formula & system & theory & remark & thermochemical reaction threshold ΔE(0 K) [eV] \\
\hline
gas-phase dissociative electron attachment e⁻ + ZrCpBr3 → ZrBr3 + Cp⁻ & - & r²SCAN-D4//ωB97X-D3(BJ) & not checked against measurements & 2.36 \\
gas-phase dissociative ionization e⁻ + GaH2(SMe) → GaH2 + SMe⁺ + 2 e⁻ & - & B2GP-PLYP-D3(BJ)//ωB97X-D3(BJ) & not checked against measurements & 12.69 \\
the gas-phase dissociative electron attachment e⁻ + Sb(OMe) → Sb⁻ + OCH3 & - & ωB97M-V//ωB97X-D3(BJ) & not checked against measurements & 1.39 \\
the gas-phase dissociative electron attachment e⁻ + WCl5(NHMe) → WCl4(NHMe)⁻ + Cl & - & ωB97M-V//ωB97X-D3(BJ) & not checked against measurements; far from the other functionals & -1.26 \\
the gas-phase dissociative electron attachment e⁻ + C2HF3 → CF2=CH⁻ + F & parent molecule: trifluoroethylene & B2GP-PLYP-D3(BJ)//ωB97X-D3(BJ) & not checked against measurements & 3.20 \\
gas-phase dissociative electron attachment e⁻ + TeMe(CF3) → Te(CF3)⁻ + CH3 & - & PBE0-D3(BJ)//ωB97X-D3(BJ) & not checked against measurements & -0.22 \\
gas-phase OH⁺ formation via e⁻ + Ta(OH)$_3$ → Ta(OH)$_2$ + OH⁺ + 2e⁻ & - & ωB97M-V//ωB97X-D3(BJ) & not checked against measurements; a ground state's spin is unsure & 18.20 \\
gas-phase electron-impact dissociative ionization e + WCl$_5$(OH$_2$) → WCl$_5$⁺ + H$_2$O + 2e & - & r²SCAN-D4//ωB97X-D3(BJ) & not checked against measurements & 8.96 \\
gas-phase dissociative electron attachment e⁻ + AlMe2(NMe2) → AlMe(NMe2) + CH3⁻ & - & CCSD(T)//ωB97X-D3(BJ) & not checked against measurements & 3.51 \\
gas-phase dissociative ionization e⁻ + GeHMeCl2 → GeHCl2⁺ + CH3 + 2 e⁻ & - & r²SCAN-D4//ωB97X-D3(BJ) & not checked against measurements & 11.38 \\
gas-phase ion-pair formation e⁻ + SiH2(vinyl) → SiH(vinyl)⁺ + H⁻ + e⁻ & - & ωB97M-V//ωB97X-D3(BJ) & not checked against measurements & 10.17 \\
formation of the ZrCl$_3$(AsH$_3$)⁺/Cl⁻ ion pair in electron collisions with free ZrCl$_4$(AsH$_3$) molecules & - & B2GP-PLYP-D3(BJ)//ωB97X-D3(BJ) & not checked against measurements & 7.66 \\
gas-phase dissociative electron attachment e⁻ + RuCpMe(CO) → RuCp(CO) + CH3⁻ & - & r²SCAN-D4//ωB97X-D3(BJ) & not checked against measurements & 2.52 \\
gas-phase ion-pair formation e⁻ + GaCl2(OPh) → GaCl(OPh)⁺ (rearranged) + Cl⁻ + e⁻ & - & PBE0-D3(BJ)//ωB97X-D3(BJ) & not checked against measurements & 7.93 \\
gas-phase ion-pair formation e⁻ + Ru(allyl)I(CO)2 → RuI(CO)2⁻ + allyl⁺ + e⁻ & - & r²SCAN-D4//ωB97X-D3(BJ) & not checked against measurements & 7.88 \\
formation of the CH$_2$C⁺/H⁻ ion pair in electron collisions with free C$_2$H$_3$ molecules & parent molecule: vinyl radical & B2GP-PLYP-D3(BJ)//ωB97X-D3(BJ) & not checked against measurements & 14.12 \\